Ir(111)-(2×2) with 0.25 ML of O in fcc sites, surface Ir atom (bonded to O and 9 Ir, and to Cl of the adsorbate; 1.2 Å below the adsorbate-free surface's top heavy atom) beside reacted SOCl2 (split into ClOS (on Ir and O) and Cl (on Ir)), coverage 0.98 × 10¹⁴ cm⁻² by r2SCAN+rVV10 (remark: other products may be lower) -> Ir–O bond length 2.05 Å, shortest Ir–Ir bond length 2.64 Å, max. Ir-Ir bond distance 2.84 Å, Ir–Cl bond length to the adsorbate 2.61 Å